Simulation summary

[TASK] O vacancy with added 2 H near the interface of SiO2 on Si(001) (model 3), 0.4 Å from interface 1 on the amorphous SiO₂ side (remark: one site in one model; one charge is only metastable; the same calculation in HSE06 missed its lab check): ε(+2/0) − E_VBM, Si = -0.97 eV